Calculated properties

When Pt6AuIn [P4/mmm] is calculated with DFT (r2SCAN), the a-axis length is 3.991 Å and the c lattice constant is 8.054 Å.

We ran hybrid DFT (HSE06) on NaInP [P-1] and found that its a-axis length is 4.113 Å, its lattice parameter b is 5.543 Å, its c lattice constant is 7.296 Å, its calculated density is 3.701 g cm⁻³, its mean nearest-neighbour distance is 2.700 Å and its average bond length from P to its 7 closest atoms is 2.861 Å.

We ran HSE06@PBE on a (11-20) slab of hexagonal La2O2S (6.0-Å-thick slab) and found that its ionization potential is 4.68 eV.

When YScIn2N4 [P4mm] is calculated with DFT (r2SCAN), the electron effective mass is 0.34 m_e.